Relaxed structures from a DFT study of TiCpCl3 adsorbed on Al-terminated γ-TiAl(110) precovered with 7.3 Cl per nm²

They can include metastable forms and reference structures, such as a clean host or a free molecule. Learned potentials proposed many of the starting structures, and made any amorphous part.

A slab (Al48C5Cl13H5Ti37, net moment 1 μB), relaxed in rev-vdW-DF2 with the first 48 atoms held:
108
Lattice="12.1905 0 0 -4.0635 11.2331 0 0 0 30" pbc="T T F"
Al 0 1.404 6
Al 4.064 1.404 6
Al 8.127 1.404 6
Al 0 4.212 6
Al 4.064 4.212 6
Al 8.127 4.212 6
Al 0 7.021 6
Al 4.064 7.021 6
Al 8.127 7.021 6
Al 0 9.829 6
Al 4.064 9.829 6
Al 8.127 9.829 6
Ti 2.032 0 7.404
Ti 6.095 0 7.404
Ti 10.159 0 7.404
Ti 2.032 2.808 7.404
Ti 6.095 2.808 7.404
Ti 10.159 2.808 7.404
Ti -2.032 5.617 7.404
Ti 2.032 5.617 7.404
Ti 6.095 5.617 7.404
Ti -2.032 8.425 7.404
Ti 2.032 8.425 7.404
Ti 6.095 8.425 7.404
Al 0 1.404 8.808
Al 4.064 1.404 8.808
Al 8.127 1.404 8.808
Al 0 4.212 8.808
Al 4.064 4.212 8.808
Al 8.127 4.212 8.808
Al 0 7.021 8.808
Al 4.064 7.021 8.808
Al 8.127 7.021 8.808
Al 0 9.829 8.808
Al 4.064 9.829 8.808
Al 8.127 9.829 8.808
Ti 2.032 0 10.212
Ti 6.095 0 10.212
Ti 10.159 0 10.212
Ti 2.032 2.808 10.212
Ti 6.095 2.808 10.212
Ti 10.159 2.808 10.212
Ti -2.032 5.617 10.212
Ti 2.032 5.617 10.212
Ti 6.095 5.617 10.212
Ti -2.032 8.425 10.212
Ti 2.032 8.425 10.212
Ti 6.095 8.425 10.212
Al 4.066 9.832 11.546
Al -0.01 1.424 11.625
Al 8.122 1.436 11.565
Al 8.137 4.244 11.586
Al 4.097 6.962 11.559
Al 8.124 7.035 11.641
Al -0.005 7.065 11.643
Al 4.063 1.374 11.742
Al 4.061 4.131 11.663
Al -0.001 4.252 11.667
Al 8.123 9.854 11.654
Al 0.006 9.838 11.754
Ti 10.034 0.037 12.895
Ti 2.122 5.6 12.946
Ti 6.038 8.44 12.931
Ti 6.243 2.783 13.015
Ti 10.116 2.907 12.975
Ti 6.108 5.528 12.966
Ti 2.25 8.401 12.961
Ti 6.255 0.009 13.077
Ti 1.941 2.799 13.124
Ti -2.025 5.743 13.143
Ti 1.922 0.029 13.22
Ti -2.181 8.441 13.155
Al -0.357 1.415 14.285
Al 0.256 7.024 14.298
Al 8.173 4.202 14.396
Al 4.148 6.978 14.378
Al 7.612 7.057 14.429
Al 8.268 1.422 14.486
Al 4.162 9.798 14.463
Al 7.58 9.908 14.523
Al -0.593 4.159 14.892
Cl 1.924 4.422 15.033
Al 1.039 9.658 15.045
Al 5.083 1.26 15.137
Cl 2.704 1.5 15.139
Cl -1.451 9.777 15.089
Cl 9.655 6.957 15.363
Al 5.7 4.727 15.475
Cl 0.634 7.691 16.485
Cl 7.666 4.787 16.745
Cl 4.391 6.215 16.661
Cl 4.985 2.956 16.765
Cl 4.209 9.478 16.842
Cl 8.791 1.561 16.851
Cl 7.721 10.121 16.949
Cl 1.063 10.987 16.99
Cl -0.722 4.151 17.064
Ti 5.707 10.937 17.948
H 7.798 1.097 19.792
H 3.689 9.641 19.841
C 8.664 0.447 19.885
C 10.023 0.869 19.92
H 10.373 1.898 19.879
C 4.577 10.264 19.907
H 6.231 8.756 19.953
C 5.917 9.797 19.959
C 6.776 10.935 19.974
H 7.862 10.914 19.997

A slab (Al48C5Cl13H5Ti37, net moment 0.6 μB), relaxed in rev-vdW-DF2 with the first 48 atoms held:
108
Lattice="12.1905 0 0 -4.0635 11.2331 0 0 0 30" pbc="T T F"
Al 0 1.404 6
Al 4.064 1.404 6
Al 8.127 1.404 6
Al 0 4.212 6
Al 4.064 4.212 6
Al 8.127 4.212 6
Al 0 7.021 6
Al 4.064 7.021 6
Al 8.127 7.021 6
Al 0 9.829 6
Al 4.064 9.829 6
Al 8.127 9.829 6
Ti 2.032 0 7.404
Ti 6.095 0 7.404
Ti 10.159 0 7.404
Ti 2.032 2.808 7.404
Ti 6.095 2.808 7.404
Ti 10.159 2.808 7.404
Ti -2.032 5.617 7.404
Ti 2.032 5.617 7.404
Ti 6.095 5.617 7.404
Ti -2.032 8.425 7.404
Ti 2.032 8.425 7.404
Ti 6.095 8.425 7.404
Al 0 1.404 8.808
Al 4.064 1.404 8.808
Al 8.127 1.404 8.808
Al 0 4.212 8.808
Al 4.064 4.212 8.808
Al 8.127 4.212 8.808
Al 0 7.021 8.808
Al 4.064 7.021 8.808
Al 8.127 7.021 8.808
Al 0 9.829 8.808
Al 4.064 9.829 8.808
Al 8.127 9.829 8.808
Ti 2.032 0 10.212
Ti 6.095 0 10.212
Ti 10.159 0 10.212
Ti 2.032 2.808 10.212
Ti 6.095 2.808 10.212
Ti 10.159 2.808 10.212
Ti -2.032 5.617 10.212
Ti 2.032 5.617 10.212
Ti 6.095 5.617 10.212
Ti -2.032 8.425 10.212
Ti 2.032 8.425 10.212
Ti 6.095 8.425 10.212
Al -0.011 1.411 11.595
Al -0.012 4.22 11.584
Al 4.054 4.199 11.63
Al 8.165 4.179 11.574
Al 8.138 7.005 11.567
Al 0.01 7.082 11.649
Al 8.109 9.821 11.575
Al 4.048 1.403 11.718
Al 8.143 1.371 11.661
Al 4.058 7.001 11.678
Al 4.07 9.821 11.697
Al 0.018 9.862 11.707
Ti 6.201 5.517 12.919
Ti -1.995 5.635 12.941
Ti 6.198 2.82 13.013
Ti 10.177 2.809 12.981
Ti 1.94 5.594 12.956
Ti 6.166 8.346 13.001
Ti -2.114 8.473 12.998
Ti -2.197 11.207 13
Ti 6.113 0.034 13.085
Ti 1.934 2.826 13.072
Ti 2.057 8.459 13.072
Ti 6.156 11.219 13.052
Al 3.98 4.183 14.322
Al -0.145 4.219 14.407
Al 8.273 4.189 14.395
Al 8.184 6.971 14.383
Al -0.045 1.421 14.488
Al 7.979 9.785 14.45
Al -0.481 7.051 14.596
Al 3.422 1.475 14.735
Al 4.767 9.826 14.775
Al 9.094 1.429 14.976
Cl 1.952 6.881 15.006
Cl 5.807 1.605 15.092
Al 5.283 7.129 15.126
Cl 2.373 9.868 15.122
Al -1.662 9.514 15.473
Cl 4.537 5.333 16.373
Cl 8.307 5.65 16.383
Cl 3.342 0.07 16.631
Cl 0.022 4.661 16.807
Cl -0.554 7.952 16.805
Cl 8.577 9.379 16.763
Cl -0.046 1.337 16.928
Cl 4.988 8.671 16.883
Cl 8.544 1.493 17.078
Ti 0.502 3.049 18.43
Cl 2.73 3.03 18.591
H 9.77 3.73 18.769
C 10.602 3.46 19.416
H 10.468 1.233 19.458
C 10.975 2.14 19.775
H -0.633 5.438 19.863
C -0.635 4.357 19.978
C -0.033 2.214 20.557
C 0.321 3.584 20.691
H 0.528 1.369 20.949
H 1.199 3.967 21.203

A slab (Al48C5Cl13H5Ti37, net moment 0.7 μB), relaxed in rev-vdW-DF2 with the first 48 atoms held:
108
Lattice="12.1905 0 0 -4.0635 11.2331 0 0 0 30" pbc="T T F"
Al 0 1.404 6
Al 4.064 1.404 6
Al 8.127 1.404 6
Al 0 4.212 6
Al 4.064 4.212 6
Al 8.127 4.212 6
Al 0 7.021 6
Al 4.064 7.021 6
Al 8.127 7.021 6
Al 0 9.829 6
Al 4.064 9.829 6
Al 8.127 9.829 6
Ti 2.032 0 7.404
Ti 6.095 0 7.404
Ti 10.159 0 7.404
Ti 2.032 2.808 7.404
Ti 6.095 2.808 7.404
Ti 10.159 2.808 7.404
Ti -2.032 5.617 7.404
Ti 2.032 5.617 7.404
Ti 6.095 5.617 7.404
Ti -2.032 8.425 7.404
Ti 2.032 8.425 7.404
Ti 6.095 8.425 7.404
Al 0 1.404 8.808
Al 4.064 1.404 8.808
Al 8.127 1.404 8.808
Al 0 4.212 8.808
Al 4.064 4.212 8.808
Al 8.127 4.212 8.808
Al 0 7.021 8.808
Al 4.064 7.021 8.808
Al 8.127 7.021 8.808
Al 0 9.829 8.808
Al 4.064 9.829 8.808
Al 8.127 9.829 8.808
Ti 2.032 0 10.212
Ti 6.095 0 10.212
Ti 10.159 0 10.212
Ti 2.032 2.808 10.212
Ti 6.095 2.808 10.212
Ti 10.159 2.808 10.212
Ti -2.032 5.617 10.212
Ti 2.032 5.617 10.212
Ti 6.095 5.617 10.212
Ti -2.032 8.425 10.212
Ti 2.032 8.425 10.212
Ti 6.095 8.425 10.212
Al 8.137 1.44 11.564
Al 4.048 4.163 11.644
Al 8.127 4.255 11.605
Al 4.089 6.966 11.563
Al -0.005 7.058 11.621
Al 4.087 9.833 11.553
Al 0.012 1.429 11.695
Al 4.051 1.364 11.699
Al 0.016 4.23 11.668
Al 8.096 7.016 11.663
Al 8.107 9.847 11.674
Al -0.023 9.8 11.757
Ti 6.109 2.772 12.947
Ti 2.257 8.382 12.948
Ti 10.074 0.072 12.955
Ti 10.165 2.911 13.005
Ti 2.094 5.623 12.99
Ti 6.044 5.57 13.029
Ti 6.014 8.405 12.967
Ti 2.17 11.186 12.98
Ti 2.001 0.007 13.108
Ti 2.039 2.811 13.07
Ti -1.985 5.694 13.073
Ti -2.21 8.398 13.117
Al 0.197 7.095 14.281
Al 8.134 1.435 14.377
Al 8.029 4.233 14.372
Al 4.153 6.975 14.444
Al 4.182 9.833 14.428
Al 7.504 9.86 14.497
Al 4.887 1.373 14.796
Al 11.221 1.396 14.923
Al -0.644 4.246 14.939
Al 7.19 7.026 14.892
Al 5.118 4.17 15.024
Cl 1.895 4.352 15.04
Cl 2.539 1.432 15.105
Al 1.271 9.874 15.089
Cl 9.54 6.865 15.185
Cl -2.439 9.847 15.158
Cl 8.179 2.793 16.344
Cl 0.259 8.231 16.38
Cl 3.485 6.933 16.737
Cl 5.144 0.203 16.861
Cl 4.539 10.156 16.904
Cl 11.762 0.956 16.979
Cl 4.775 3.849 17.139
Cl -0.723 4.662 17.068
Cl 7 7.209 17.273
Ti 4.962 8.18 18.077
H 2.498 8.842 19.645
H 3.221 6.242 19.671
C 3.497 8.459 19.844
C 3.876 7.088 19.864
H 5.865 6.109 20.119
C 5.269 7.019 20.104
C 4.665 9.241 20.079
H 4.712 10.327 20.11
C 5.764 8.347 20.235
H 6.801 8.629 20.398

A slab (Al48C5Cl13H5Ti37, net moment 0.4 μB), relaxed in rev-vdW-DF2 with the first 48 atoms held:
108
Lattice="12.1905 0 0 -4.0635 11.2331 0 0 0 30" pbc="T T F"
Al 0 1.404 6
Al 4.064 1.404 6
Al 8.127 1.404 6
Al 0 4.212 6
Al 4.064 4.212 6
Al 8.127 4.212 6
Al 0 7.021 6
Al 4.064 7.021 6
Al 8.127 7.021 6
Al 0 9.829 6
Al 4.064 9.829 6
Al 8.127 9.829 6
Ti 2.032 0 7.404
Ti 6.095 0 7.404
Ti 10.159 0 7.404
Ti 2.032 2.808 7.404
Ti 6.095 2.808 7.404
Ti 10.159 2.808 7.404
Ti -2.032 5.617 7.404
Ti 2.032 5.617 7.404
Ti 6.095 5.617 7.404
Ti -2.032 8.425 7.404
Ti 2.032 8.425 7.404
Ti 6.095 8.425 7.404
Al 0 1.404 8.808
Al 4.064 1.404 8.808
Al 8.127 1.404 8.808
Al 0 4.212 8.808
Al 4.064 4.212 8.808
Al 8.127 4.212 8.808
Al 0 7.021 8.808
Al 4.064 7.021 8.808
Al 8.127 7.021 8.808
Al 0 9.829 8.808
Al 4.064 9.829 8.808
Al 8.127 9.829 8.808
Ti 2.032 0 10.212
Ti 6.095 0 10.212
Ti 10.159 0 10.212
Ti 2.032 2.808 10.212
Ti 6.095 2.808 10.212
Ti 10.159 2.808 10.212
Ti -2.032 5.617 10.212
Ti 2.032 5.617 10.212
Ti 6.095 5.617 10.212
Ti -2.032 8.425 10.212
Ti 2.032 8.425 10.212
Ti 6.095 8.425 10.212
Al 4.059 1.408 11.602
Al 0.015 4.18 11.58
Al 4.04 4.211 11.587
Al 8.126 4.236 11.644
Al 0.009 7.005 11.575
Al 4.055 7.057 11.643
Al 0.007 9.827 11.583
Al 0 1.367 11.652
Al 8.128 1.425 11.709
Al 8.12 6.999 11.707
Al 8.117 9.79 11.686
Al 4.073 9.854 11.701
Ti 1.983 5.593 12.903
Ti 6.061 0.025 13.025
Ti 2.04 2.77 12.979
Ti 10.233 2.841 13.014
Ti 5.993 2.864 13.044
Ti -1.88 5.567 13.01
Ti 5.967 5.596 12.998
Ti -1.926 8.345 13.009
Ti 1.98 8.433 13.028
Ti -2.021 11.17 12.978
Ti 10.182 0.028 13.067
Ti 6.082 8.432 13.056
Al 8.051 4.138 14.336
Al 4.006 1.403 14.439
Al 0.192 4.177 14.422
Al 3.875 4.164 14.424
Al 0.17 6.985 14.436
Al 0.001 9.811 14.412
Al 0.63 1.362 14.735
Al 3.47 7.013 14.707
Al -3.478 9.764 14.685
Al 7.06 1.478 15.046
Cl 5.922 6.87 15.028
Al 3.011 9.81 15.026
Cl 10.269 1.595 15.076
Cl 6.315 9.831 15.074
Al -2.385 7.262 15.47
Cl 8.695 5.391 16.316
Cl -0.06 11.172 16.385
Cl 3.451 5.444 16.452
Cl -0.434 7.336 16.759
Cl -0.121 4.165 16.857
Cl 8.754 8.776 16.877
Cl 0.732 0.946 17.09
Cl 7.394 1.838 17.147
Cl 3.487 9.364 17.094
H 9.534 3.35 18.424
H 10.156 0.749 18.556
Ti 0.35 2.708 18.61
C 10.224 2.9 19.133
C 10.556 1.528 19.201
Cl 2.391 3.236 19.307
C -1.193 3.592 20.106
C 11.538 1.358 20.218
H -1.199 4.666 20.279
H 12.014 0.421 20.496
C -0.394 2.634 20.791
H 0.322 2.847 21.579

A slab (Al48C5Cl13H5Ti37, net moment 0.6 μB), relaxed in rev-vdW-DF2 with the first 48 atoms held:
108
Lattice="12.1905 0 0 -4.0635 11.2331 0 0 0 30" pbc="T T F"
Al 0 1.404 6
Al 4.064 1.404 6
Al 8.127 1.404 6
Al 0 4.212 6
Al 4.064 4.212 6
Al 8.127 4.212 6
Al 0 7.021 6
Al 4.064 7.021 6
Al 8.127 7.021 6
Al 0 9.829 6
Al 4.064 9.829 6
Al 8.127 9.829 6
Ti 2.032 0 7.404
Ti 6.095 0 7.404
Ti 10.159 0 7.404
Ti 2.032 2.808 7.404
Ti 6.095 2.808 7.404
Ti 10.159 2.808 7.404
Ti -2.032 5.617 7.404
Ti 2.032 5.617 7.404
Ti 6.095 5.617 7.404
Ti -2.032 8.425 7.404
Ti 2.032 8.425 7.404
Ti 6.095 8.425 7.404
Al 0 1.404 8.808
Al 4.064 1.404 8.808
Al 8.127 1.404 8.808
Al 0 4.212 8.808
Al 4.064 4.212 8.808
Al 8.127 4.212 8.808
Al 0 7.021 8.808
Al 4.064 7.021 8.808
Al 8.127 7.021 8.808
Al 0 9.829 8.808
Al 4.064 9.829 8.808
Al 8.127 9.829 8.808
Ti 2.032 0 10.212
Ti 6.095 0 10.212
Ti 10.159 0 10.212
Ti 2.032 2.808 10.212
Ti 6.095 2.808 10.212
Ti 10.159 2.808 10.212
Ti -2.032 5.617 10.212
Ti 2.032 5.617 10.212
Ti 6.095 5.617 10.212
Ti -2.032 8.425 10.212
Ti 2.032 8.425 10.212
Ti 6.095 8.425 10.212
Al 8.109 1.397 11.575
Al 8.117 4.219 11.595
Al -0.01 7.008 11.63
Al 4.101 6.987 11.574
Al 8.115 7.028 11.584
Al 4.074 9.813 11.567
Al 8.137 9.89 11.649
Al 0.018 1.437 11.708
Al 4.069 1.397 11.698
Al -0.016 4.211 11.718
Al 4.079 4.18 11.661
Al -0.006 9.81 11.68
Ti 2.137 8.326 12.918
Ti 6.132 8.443 12.94
Ti 10.077 0.047 12.998
Ti 9.994 2.782 13
Ti 2.135 5.628 13.013
Ti 6.113 5.617 12.979
Ti -2.125 8.402 12.958
Ti 2.103 11.156 13.001
Ti 2.056 0.033 13.073
Ti 2.049 2.842 13.085
Ti 6.156 2.795 13.053
Ti 10.06 5.635 13.073
Al -0.082 6.992 14.321
Al 7.981 1.361 14.449
Al 4.21 6.997 14.393
Al 7.979 7.027 14.41
Al 4.121 9.78 14.382
Al 8.082 4.23 14.489
Al 7.647 9.858 14.596
Al -0.64 4.285 14.736
Al 4.767 1.404 14.776
Al 5.033 4.24 14.977
Cl -2.113 9.687 15.009
Cl 2.373 1.442 15.122
Cl 1.745 4.412 15.092
Al 1.224 9.944 15.127
Al 10.529 1.084 15.472
Cl 0.48 8.148 16.369
Cl 4.241 8.46 16.38
Cl -0.718 2.871 16.627
Cl 8.578 0.949 16.762
Cl 8.102 7.464 16.812
Cl 7.574 10.757 16.805
Cl 4.99 0.252 16.885
Cl 8.084 4.137 16.924
Cl 4.484 4.338 17.078
Ti 8.651 5.853 18.417
Cl -1.307 5.855 18.505
H 5.776 6.712 18.878
H 6.313 4.134 19.381
C 6.604 6.343 19.48
C 6.89 4.981 19.743
H 7.711 8.217 20.021
C 7.634 7.133 20.067
C 8.096 4.918 20.49
C 8.551 6.25 20.701
H 8.602 4.011 20.812
H 9.465 6.537 21.213

A slab (Al48C5Cl13H5Ti37), relaxed in rev-vdW-DF2 with the first 48 atoms held:
108
Lattice="12.1905 0 0 -4.0635 11.2331 0 0 0 30" pbc="T T F"
Al 0 1.404 6
Al 4.064 1.404 6
Al 8.127 1.404 6
Al 0 4.212 6
Al 4.064 4.212 6
Al 8.127 4.212 6
Al 0 7.021 6
Al 4.064 7.021 6
Al 8.127 7.021 6
Al 0 9.829 6
Al 4.064 9.829 6
Al 8.127 9.829 6
Ti 2.032 0 7.404
Ti 6.095 0 7.404
Ti 10.159 0 7.404
Ti 2.032 2.808 7.404
Ti 6.095 2.808 7.404
Ti 10.159 2.808 7.404
Ti -2.032 5.617 7.404
Ti 2.032 5.617 7.404
Ti 6.095 5.617 7.404
Ti -2.032 8.425 7.404
Ti 2.032 8.425 7.404
Ti 6.095 8.425 7.404
Al 0 1.404 8.808
Al 4.064 1.404 8.808
Al 8.127 1.404 8.808
Al 0 4.212 8.808
Al 4.064 4.212 8.808
Al 8.127 4.212 8.808
Al 0 7.021 8.808
Al 4.064 7.021 8.808
Al 8.127 7.021 8.808
Al 0 9.829 8.808
Al 4.064 9.829 8.808
Al 8.127 9.829 8.808
Ti 2.032 0 10.212
Ti 6.095 0 10.212
Ti 10.159 0 10.212
Ti 2.032 2.808 10.212
Ti 6.095 2.808 10.212
Ti 10.159 2.808 10.212
Ti -2.032 5.617 10.212
Ti 2.032 5.617 10.212
Ti 6.095 5.617 10.212
Ti -2.032 8.425 10.212
Ti 2.032 8.425 10.212
Ti 6.095 8.425 10.212
Al 8.122 1.408 11.573
Al 8.126 4.226 11.587
Al 0.006 7.041 11.646
Al 4.084 6.991 11.584
Al 8.112 7.035 11.594
Al 4.07 9.798 11.577
Al 8.123 9.855 11.646
Al 0.002 1.432 11.688
Al 4.062 1.378 11.718
Al -0.006 4.237 11.696
Al 4.062 4.168 11.669
Al -0.002 9.825 11.715
Ti 10.069 0.004 12.932
Ti 6.137 2.771 13.01
Ti 10.098 2.861 12.994
Ti 2.109 5.623 13.031
Ti 6.128 5.587 12.954
Ti -2.122 8.421 12.986
Ti 2.158 8.374 12.997
Ti 6.101 8.406 12.998
Ti 2.17 11.169 13.03
Ti 1.997 0.018 13.087
Ti 2.003 2.831 13.082
Ti 10.068 5.675 13.05
Al -0.099 6.962 14.344
Al 4.193 6.972 14.295
Al 7.99 7.003 14.344
Al 8.156 1.394 14.429
Al 4.236 9.776 14.441
Al 8.116 4.214 14.456
Al 7.609 9.851 14.626
Al 4.809 1.409 14.813
Al 11.273 1.434 14.802
Al 5.034 4.227 14.972
Al -0.925 4.264 15.022
Cl 2.397 1.421 15.092
Cl 1.8 4.388 15.056
Cl -2.218 9.688 15.075
Al 1.706 10.011 15.492
Cl 0.527 8.175 16.317
Cl 8.086 2.686 16.416
Cl 11.569 0.161 16.661
Cl 3.666 9.709 16.766
Cl 4.915 0.38 16.93
Cl 4.744 4.598 17.065
Cl -0.921 4.487 17.173
Cl 2.128 2.427 18.353
Cl -2.146 10.167 18.877
H 11.312 2.208 19.079
H 7.145 10.806 19.664
Ti 1.747 0.904 19.927
C -0.482 1.729 19.971
C 11.658 0.348 20.278
C 0.245 2.38 21.004
H 0.499 3.437 21.029
Cl 3.6 0.969 21.161
C 0.165 0.142 21.499
C 0.633 1.402 21.954
H -3.716 10.415 21.975
H 1.231 1.576 22.843

A slab (Al48C5Cl13H5Ti37), relaxed in rev-vdW-DF2 with the first 48 atoms held:
108
Lattice="12.1905 0 0 -4.0635 11.2331 0 0 0 30" pbc="T T F"
Al 0 1.404 6
Al 4.064 1.404 6
Al 8.127 1.404 6
Al 0 4.212 6
Al 4.064 4.212 6
Al 8.127 4.212 6
Al 0 7.021 6
Al 4.064 7.021 6
Al 8.127 7.021 6
Al 0 9.829 6
Al 4.064 9.829 6
Al 8.127 9.829 6
Ti 2.032 0 7.404
Ti 6.095 0 7.404
Ti 10.159 0 7.404
Ti 2.032 2.808 7.404
Ti 6.095 2.808 7.404
Ti 10.159 2.808 7.404
Ti -2.032 5.617 7.404
Ti 2.032 5.617 7.404
Ti 6.095 5.617 7.404
Ti -2.032 8.425 7.404
Ti 2.032 8.425 7.404
Ti 6.095 8.425 7.404
Al 0 1.404 8.808
Al 4.064 1.404 8.808
Al 8.127 1.404 8.808
Al 0 4.212 8.808
Al 4.064 4.212 8.808
Al 8.127 4.212 8.808
Al 0 7.021 8.808
Al 4.064 7.021 8.808
Al 8.127 7.021 8.808
Al 0 9.829 8.808
Al 4.064 9.829 8.808
Al 8.127 9.829 8.808
Ti 2.032 0 10.212
Ti 6.095 0 10.212
Ti 10.159 0 10.212
Ti 2.032 2.808 10.212
Ti 6.095 2.808 10.212
Ti 10.159 2.808 10.212
Ti -2.032 5.617 10.212
Ti 2.032 5.617 10.212
Ti 6.095 5.617 10.212
Ti -2.032 8.425 10.212
Ti 2.032 8.425 10.212
Ti 6.095 8.425 10.212
Al 8.12 1.407 11.576
Al 8.12 4.23 11.59
Al 0.001 7.02 11.636
Al 4.091 6.981 11.575
Al 8.111 7.033 11.592
Al 4.066 9.807 11.569
Al 8.132 9.859 11.649
Al 0.007 1.432 11.699
Al 4.061 1.385 11.711
Al -0.004 4.231 11.706
Al 4.069 4.166 11.662
Al -0.004 9.817 11.698
Ti 10.071 0.005 12.93
Ti 2.142 8.331 12.929
Ti 6.138 2.789 13.005
Ti 10.088 2.855 12.999
Ti 2.142 5.598 13.043
Ti 6.109 5.598 12.976
Ti -2.115 8.409 12.98
Ti 6.11 8.411 12.951
Ti 2.138 11.169 13.015
Ti 2.018 0.022 13.101
Ti 2.017 2.824 13.106
Ti 10.06 5.667 13.056
Al -0.076 6.934 14.33
Al 7.977 7.016 14.343
Al 8.14 1.385 14.438
Al 4.194 6.996 14.396
Al 4.15 9.804 14.418
Al 8.105 4.222 14.463
Al 7.604 9.853 14.608
Al 4.841 1.409 14.822
Al 11.275 1.43 14.803
Al 5.031 4.233 14.986
Al -0.941 4.258 15.031
Cl 2.452 1.416 15.132
Cl 1.804 4.38 15.073
Cl -2.219 9.685 15.067
Al 1.278 9.94 15.163
Cl 0.459 8.131 16.336
Cl 8.073 2.691 16.414
Cl 4.229 8.535 16.398
Cl 11.595 0.19 16.67
Cl 5.098 0.224 16.901
Cl 4.717 4.488 17.093
Cl -0.895 4.407 17.187
Cl 2.233 2.152 18.499
Cl -2.041 9.848 18.654
H -0.697 1.928 19.373
H 7.276 10.473 19.556
Ti 1.917 0.463 19.911
C -0.284 1.313 20.169
C 7.766 11.136 20.263
Cl 3.824 0.391 21.061
C 0.498 1.781 21.26
H 0.785 2.814 21.437
C -3.692 10.729 21.411
H 8.67 9.703 21.725
C 0.891 0.659 22.033
H 1.524 0.682 22.915

A slab (Al48Cl10Ti36), relaxed in rev-vdW-DF2 with the first 48 atoms held:
94
Lattice="12.1905 0 0 -4.0635 11.2331 0 0 0 30" pbc="T T F"
Al 0 1.404 6
Al 4.064 1.404 6
Al 8.127 1.404 6
Al 0 4.212 6
Al 4.064 4.212 6
Al 8.127 4.212 6
Al 0 7.021 6
Al 4.064 7.021 6
Al 8.127 7.021 6
Al 0 9.829 6
Al 4.064 9.829 6
Al 8.127 9.829 6
Ti 2.032 0 7.404
Ti 6.095 0 7.404
Ti 10.159 0 7.404
Ti 2.032 2.808 7.404
Ti 6.095 2.808 7.404
Ti 10.159 2.808 7.404
Ti -2.032 5.617 7.404
Ti 2.032 5.617 7.404
Ti 6.095 5.617 7.404
Ti -2.032 8.425 7.404
Ti 2.032 8.425 7.404
Ti 6.095 8.425 7.404
Al 0 1.404 8.808
Al 4.064 1.404 8.808
Al 8.127 1.404 8.808
Al 0 4.212 8.808
Al 4.064 4.212 8.808
Al 8.127 4.212 8.808
Al 0 7.021 8.808
Al 4.064 7.021 8.808
Al 8.127 7.021 8.808
Al 0 9.829 8.808
Al 4.064 9.829 8.808
Al 8.127 9.829 8.808
Ti 2.032 0 10.212
Ti 6.095 0 10.212
Ti 10.159 0 10.212
Ti 2.032 2.808 10.212
Ti 6.095 2.808 10.212
Ti 10.159 2.808 10.212
Ti -2.032 5.617 10.212
Ti 2.032 5.617 10.212
Ti 6.095 5.617 10.212
Ti -2.032 8.425 10.212
Ti 2.032 8.425 10.212
Ti 6.095 8.425 10.212
Al -0.006 1.417 11.597
Al 8.13 1.365 11.646
Al -0.011 4.219 11.598
Al 4.057 4.202 11.626
Al 8.154 4.188 11.564
Al 8.14 7.015 11.572
Al 8.117 9.822 11.584
Al 4.061 1.402 11.711
Al 4.053 7.004 11.677
Al 0.006 7.069 11.662
Al 4.062 9.815 11.696
Al 0.02 9.854 11.707
Ti 10.12 2.808 12.945
Ti 6.197 5.532 12.916
Ti -2.015 5.638 12.943
Ti 6.198 2.825 13
Ti 1.952 5.589 12.976
Ti 6.164 8.352 13.006
Ti -2.108 8.469 13.032
Ti -2.165 11.207 12.999
Ti 6.142 11.213 13.039
Ti 6.12 0.024 13.084
Ti 1.982 2.834 13.094
Ti 2.047 8.448 13.083
Al -0.053 1.431 14.327
Al -0.154 4.199 14.314
Al 4.029 4.192 14.325
Al 8.251 4.194 14.39
Al 8.182 6.985 14.397
Al 7.98 9.812 14.465
Al 3.533 1.449 14.692
Al -0.541 6.984 14.69
Al 4.766 9.826 14.784
Al 9.156 1.425 15
Cl 1.904 6.879 15.041
Cl 5.905 1.603 15.096
Al 5.284 7.121 15.135
Cl 2.376 9.857 15.125
Al -1.668 9.522 15.505
Cl 4.527 5.326 16.393
Cl 8.262 5.667 16.375
Cl 3.428 0.067 16.621
Cl 8.555 9.714 16.784
Cl -0.696 7.868 16.877
Cl 4.995 8.662 16.878
Cl 8.816 1.525 17.122
